Calculated properties

## tantalum nitride (TaN) (I4_1md)
r2SCAN results
elastic stiffness C11: 783 GPa
elastic stiffness C12: 167 GPa
elastic stiffness C13: 157 GPa
elastic stiffness C33: 709 GPa
elastic stiffness C44: 249 GPa
elastic stiffness C66: 263 GPa

## Sc2SiS (Cmcm)
r2SCAN results
Drude plasma frequency in the a direction: 2.8 eV
ω_p (E ∥ b): 2.7 eV
c-axis plasma frequency: 3.5 eV

## SnGe2F6 (C2/c)
r2SCAN and r2SCAN+rVV10 results
high-frequency dielectric constant: 3.09
lattice contribution to the static dielectric constant: 13.9
refractive index: 1.76
birefringence: 0.037
below-gap reflectance: 0.075
optical polarizability: 14.0 Å³ per formula unit

## gadolinium oxybromide (GdOBr) (P4/nmm), evaluated at temperature T = 300 K
r2SCAN+rVV10 results
median phonon mean free path for heat conduction: 21 nm
κ-weighted median phonon speed: 2.4 km s⁻¹
median lifetime of heat-carrying phonons: 8.6 ps

## MnCoGe (P3m1)
r2SCAN results
S11 + S12 at 0 K: 3.06 1/TPa
compliance coefficient S13 (0 K): -1.28 1/TPa
compliance coefficient S33 (0 K): 7.29 1/TPa

## potassium hexanitroruthenate(II) (K4Ru(NO2)6) (R-3), free holes
HSE06+SOC results
remark: The holes are so heavy that they may hop rather than move in bands, which the calculation assumes
thermoelectric power at 900 K and a carrier density of 1e+18 cm⁻³: 809 μV K⁻¹
thermoelectric power at 900 K and a carrier density of 1e+19 cm⁻³: 611 μV K⁻¹
thermoelectric power at 900 K and a carrier density of 1e+20 cm⁻³: 413 μV K⁻¹
thermoelectric power at 900 K and a carrier density of 1e+21 cm⁻³: 218 μV K⁻¹

## KZn4Sb3O12 (R3), electrons in the conduction band
r2SCAN+SOC results
thermoelectric power at 900 K and a carrier density of 1e+18 cm⁻³: -478 μV K⁻¹
thermoelectric power at 900 K and a carrier density of 1e+19 cm⁻³: -284 μV K⁻¹
thermoelectric power at 900 K and a carrier density of 1e+20 cm⁻³: -115 μV K⁻¹

## Pb2VO2F5 (P-1)
r2SCAN results
low-frequency dielectric constant: 25.1